Hf2PbSiO8 [Cmm2] by MACE-MPA-0 (machine-learned potential) → frequency of the lowest Γ-point optical mode (negative values denote imaginary frequencies) 69.03 cm⁻¹